Simulation summary

[PBEsol on HSE06 geometries] 4H-silicon carbide, chlorine–gallium complex (ClC–GaSi), 4H polytype, charge -1, spin 1/2, on the hexagonal site of C and the hexagonal site of Si, about C1 symmetry, nucleus: C with 4 Si at 1.87 to 1.90 Å, 4.38 Å from the atom with the most spin: isotropic ¹³C hyperfine coupling a = 24.6 MHz, axial ¹³C hyperfine coupling b (A∥ = a + 2b) = 1.23 MHz, net spin on the atom (in its Voronoi cell) = 0.015 electrons
[PBEsol on HSE06 geometries] C (space group Fd-3m), Be on C's site next to Ge on C's site, charge -1, spin 1/2, about C3v symmetry, nucleus: C with 4 C at 1.54 to 1.56 Å, 4.22 Å from the atom with the most spin, mean of 3 alike: isotropic ¹³C hyperfine coupling a = 7.77 MHz, axial ¹³C hyperfine coupling b (A∥ = a + 2b) = 0.57 MHz, net spin on the atom (in its Voronoi cell) = 0.005 electrons